Within r²SCAN, Rb$_2$Ba$_2$UO$_6$ (C2/m) is found to have an energy separation between the two highest valence bands of 0.05 eV. Within r²SCAN, Ca$_2$TiO$_4$ (Pnma) is found to have an energy separation between the two highest valence bands of 0.00 eV. BaLaAuTeSe$_2$ (Cmcm) was studied in r2SCAN+rVV10, where its energy separation between the two highest valence bands equals 0.08 eV. Within r2SCAN+U+rVV10, K$_2$LiCoCl$_6$ (P$\bar{3}$m1) is found to have an energy separation between the two highest valence bands of 0.19 eV. Li3ScBr6 (C2) was studied in r2SCAN+rVV10, where its energy separation between the two highest valence bands equals 0.00 eV. Within r2SCAN+rVV10, MgBe$_2$Br$_6$ (C2/c) is found to have an energy separation between the two highest valence bands of 0.00 eV. Within r2SCAN+rVV10, CdTe (Pnma) is found to have an energy separation between the two highest valence bands of 0.12 eV. Within r2SCAN+rVV10, C$_{10}$H$_{10}$Br$_2$O$_6$ (Cc) is found to have an energy separation between the two highest valence bands of 0.00 eV. NaLi3TiSe4 (P-43m) was studied in r2SCAN+rVV10, where its energy separation between the two highest valence bands equals 0.00 eV. Within r²SCAN, LaAgZnF$_6$ (P4$_2$nm) is found to have an energy separation between the two highest valence bands of 0.00 eV. Within r2SCAN+rVV10, ErY$_3$S$_6$ (R$\bar{3}$) is found to have an energy separation between the two highest valence bands of 0.00 eV. gamma-AlH$_3$ was studied in r²SCAN, where its energy separation between the two highest valence bands equals 0.00 eV.